Simulation summary

tetragonal V5Se2 in I4/mmm, shear strain of +3% between the [100] and [001] directions / HSE12 / density of electronic states g(E) within roughly 0.2 eV on either side of the Fermi level: 0.467 states/eV per atom
cubic SnFe3 in Pm-3m / r2SCAN meta-GGA / E_form: 0.07 eV/atom
cubic CsTaCl6 in F-43m / HSE06+BSE / electron–hole binding energy of the lowest direct excitonic state: 2.587 eV / lowest bright exciton energy: 2.285 eV
tetragonal Ag5Cu3 in P4/mmm / EAM (force field) / bulk modulus B0: 113 GPa
trigonal TaPtS3Se in P3m1 / r2SCAN meta-GGA / density of electronic states g(E) within roughly 0.2 eV on either side of the Fermi level: 0.338 states/eV per atom
YMn3Ga9 in C2/m, on the lattice of YMn3Al9 / DFT (PBEsol) / density of electronic states g(E) within roughly 0.4 eV on either side of the Fermi level: 0.607 states/eV per atom / spin polarization around the Fermi energy: -10.89 %
orthorhombic PtRh3Cu2Al10 in Amm2 / PET-MAD-S 1.6 (machine-learned potential) (remark: without LO-TO splitting) / top zone-centre optical mode: 381 cm^-1
rhombohedral NaYSSe in R3m, shear strain of +4.5% between the [0001] and [1-100] directions / DFT (PBEsol) / median energy of optical excitations: 5.555 eV / E_strain: 3.939 meV atom⁻¹ / shearing stress (τ): 1.224 GPa
tetragonal HfZr4C4O in I4/mmm / N12 / E_form: -1.21 eV/atom
tetragonal Ru2Al3 in I4/mmm / revTPSS / density of electronic states g(E) within roughly 0.2 eV on either side of the Fermi level: 0.253 states/eV per atom
tetragonal BaLa2MgS5 in I4/mcm / DFT (PBEsol) / mean atomic volume: 24.0 A^3/atom
rhombohedral CdIrF6 in R-3 / DFT-LDA / mean atomic volume: 12.0 A^3/atom
trigonal WNbSeTe3 in P3m1, shear strain of +2.25% between the [1-100] and [11-20] directions / HSE06 hybrid DFT / density of electronic states g(E) within roughly 0.4 eV on either side of the Fermi level: 0.357 states/eV per atom
tetragonal Bi2O2Se in I4/mmm, shear strain of +2.25% between the [001] and [100] directions / HSE06 hybrid DFT / mean nearest-neighbour (NN) spacing: 2.475 Å / minimum first-shell coordination distance d_min of Se: 3.231 Å / distance from Se to its farthest first-shell neighbor: 3.876 Å
tetragonal BaTa4C6 in P4/mmm, uniaxial ε_[110] = +2%, ε⊥ = 0 / DFT (PBEsol) / density of electronic states g(E) within roughly 0.4 eV on either side of the Fermi level: 0.552 states/eV per atom / E_strain: 4.320 meV atom⁻¹ / axial stress under uniaxial loading (tensile positive): 4.822 GPa
orthorhombic La2Zn3Si in Fmmm / optB88-vdW / density of electronic states g(E) within roughly 0.4 eV on either side of the Fermi level: 0.775 states/eV per atom
triclinic C6H5FN2 in P-1 / HISS / theoretical lowest direct band-gap energy E_dir: 4.934 eV
hexagonal TiMoSeTe3 in P-6m2, with the lattice vectors of NbMoSeTe3 / r2SCAN+rVV10 / density of electronic states g(E) within roughly 0.4 eV on either side of the Fermi level: 0.438 states/eV per atom
monoclinic Pb2SbTe2Se in Pm / optB88-vdW / mean atomic volume: 35.3 A^3/atom
C4H12Br6O4Ta2 in P-1, at 1 GPa / r2SCAN+D3(BJ) (remark: doubtful) / orientationally averaged effective hole mass (harmonic average): 3.933 m_e
tetragonal NbPt6Sn in P4/mmm / SCAN+rVV10 / density of electronic states g(E) within roughly 0.2 eV on either side of the Fermi level: 0.588 states/eV per atom
LaAuS2 in Pc / DFT (PBEsol) / CBM effective mass: 0.51 m_e
tetragonal Ag2MgSiO4 in I-4, at 6 GPa / SCAN / mean atomic volume: 12.3 A^3/atom
cubic Sr2UCdO6 in Fm-3m / HSE12s / theoretical E_gap: 4.12 eV
InB3N4 in Amm2, +0.75% biaxial strain in the (010) plane / HSE06 hybrid DFT (remark: doubtful: two programs disagree under PBEsol) / CBM effective mass: 0.80 m_e
cubic TaFe2 in Fd-3m / r2SCAN meta-GGA / bulk modulus B0: 199 GPa
hexagonal TiNi3Ge2 in P6_3/mmc / r2SCAN meta-GGA / theoretical E_gap: 0.00 eV
trigonal Hf2Ni4ZnGa in P-3m1, uniaxial [1-100] strain of -0.8% / PET-OMat-S (machine-learned potential) / mean atomic volume: 14.3 A^3/atom
zinc-blende HgSe, shear strain of +3.6% between the [110] and [001] directions / SCAN / theoretical E_gap: 0.00 eV; vs observed: unstrained HgSe (F-43m): band gap = 0.0 eV (zero-gap material)
IrPtSi2 in Pmc21 / HSE06 hybrid DFT / elastic Debye temperature θD: 404.6 K
monoclinic BiO2 in C2/c, +3% biaxial strain parallel to (100), zero out-of-plane strain / optB88-vdW (remark: doubtful) / orientationally averaged effective hole mass (harmonic average): 1.717 m_e
tetragonal MgZn4STe4 in I-4m2 / vdW-DF-C09 / mean atomic volume: 27.7 A^3/atom